crystal & space group & case & functional & remark & result & measured \\
\hline
monoclinic Mg5HgSSe5 & Cm & - & GGA-PBEsol & - & electron effective mass 0.16 electron masses & - \\
rhombohedral Li2TaNbO6 & R3 & tungsten on the niobium site, 1 out of 4 & GGA-PBEsol & doubtful & net spin moment of the cell 0.330 μB; largest spin moment on one atom 0.168 μB & - \\
cubic ordered Li2Se0.25S0.75 & Pm-3m & neutral lithium on the selenium site, supercell of 48 atoms & GGA-PBE & - & net spin moment of the cell 1 μB; largest spin moment on one atom 0.116 μB & - \\
GeSi5 & Imm2 & (100) surface, 7.8 Å film, hydrogen-capped & GGA-PBE & - & calculated smallest direct gap 1.212 eV & - \\
monoclinic Pt3TeSe5 & Cm & neutral tellurium on the platinum site (next to 5 Se and 1 Te), supercell of 27 atoms & PBE+D3(BJ) & - & mean outward shift of the defect site's first shell of neighbours 0.232 Å; largest shift of a host atom 0.275 Å & - \\
hexagonal WMoS2Se2 & P-6m2 & neutral selenium vacancy defect, 24-atom supercell, -1.5% in-plane biaxial strain, (0001)-oriented in the ordered crystal's frame, pure-element reservoirs & MACE-MPA-0+D3(BJ) (machine-learned potential) & - & formation energy 2.4 eV & - \\
tetragonal ThCo2Si2 & I4/mmm & - & MACE-MPA-0 (machine-learned potential) & - & formation energy -0.8 eV per atom & - \\
TiSnSe4 & - & two-dimensional structure & PW91 & - & density of states within about 0.4 eV of the Fermi level 0.286 states/eV per atom & - \\
monoclinic ordered Ga0.8Al0.2Sb & Cm & neutral hydrogen interstitial, supercell of 30 atoms & GGA-PBE & - & largest shift of a host atom 0.537 Å & - \\
rhombohedral Ga6As5Sb & R3 & germanium on the gallium site (site 3 of 4), 1 out of 12 & PBE+D3(BJ) & doubtful: it includes the strain energy of another functional's geometry & substitution energy 1.2 eV & - \\
wurtzite AlN & P63mc & (10-10) surface, 8.1 Å film & GGA-PBEsol & - & electron affinity 3.2 eV & AlN (wurtzite, P63mc): electron affinity = 1.9 eV (298 K) \\
clinoenstatite-type magnesium metagermanate & - & (001) surface plane, 5.1 Å thin film & GGA-PBEsol & - & electron affinity 3.8 eV & - \\
WMoTe4 & - & sheet & GGA-PBEsol & doubtful: the average over energy may be far from the value at the Fermi level itself, and can even change the other way & density of states within about 0.4 eV of the Fermi level 0.262 states/eV per atom & - \\
triclinic GaAl2PSbAs & P1 & - & GGA-PBEsol & - & volume 24 Å³ per atom & - \\
trigonal MgPb2SSe2 & P-3m1 & neutral sulfur vacancy defect, supercell of 24 atoms & HSE06@PBE & - & calculated widest gap near the Fermi level 0.908 eV; calculated gap between filled and empty levels 0.908 eV & - \\
trigonal ordered SnSe0.5S1.5 & P-3m1 & two-dimensional structure, layer count 1 & DFT-LDA & - & electron effective mass 0.33 electron masses & - \\